First-principles data

Crystal; Case; Theory; Remark; Result
methylated amorphous SiO2 (a model of SiOCH), with 2.8 Si-CH3 and 1.4 OH per nm²; "reaction C4H12NSi* + H2O → C4H13NOSi + H* at a full inhibitor layer of bis(dimethylamino)dimethylsilane (bound by SiMe2(NMe2)2 + H* → SiC4H12N* + C2H7N; 0.7 per nm²), 1.45 nm² cell, gas at 10 Pa"; transition-state theory on rev-vdW-DF2//r2SCAN+rVV10; "r2SCAN+rVV10 missed its lab check on layers' densities and losses; one patch of a glass that a learned potential made; the slab may have a lower form"; "Arrhenius activation energy E_a with the adsorbed state as initial state, T = 250 °C 1.47 eV; lg(k/s⁻¹) for the reaction starting from the adsorbed state, 250 °C -4.4; base-10 logarithm of the reverse rate coefficient in s⁻¹ at 250 °C -2.5; Arrhenius activation energy for product desorption into the gas phase at 250 °C 0.70 eV; 250 °C desorption rate constant of the gaseous product, as log10(k/s⁻¹) 11.5; log10 of the probability of reaction per gas-surface collision at 250 °C -17.3"
amorphous Si₃N₄ with surface densities of 4.3 NH₂ and 4.3 NH per nm²; reaction NH2* + triazole → C2H2N3* + NH3 (triazole = 1,2,4-triazole), at a gas pressure of 10 Pa, in a 1.16 nm² simulation cell; transition-state theory on optB88-vdW//r2SCAN+rVV10; "r2SCAN+rVV10 missed its lab check on sticking probabilities; a lower path may exist; its edge-sharing tetrahedra may be unusually reactive; one patch of a glass that a learned potential made; the slab has a lower form"; "Arrhenius activation energy E_a with the adsorbed state as initial state, T = 250 °C 1.36 eV; lg(k/s⁻¹) for the reaction starting from the adsorbed state, 250 °C -0.7; base-10 logarithm of the reverse rate coefficient in s⁻¹ at 250 °C 0.7; log10 of the probability of reaction per gas-surface collision at 250 °C -7.9"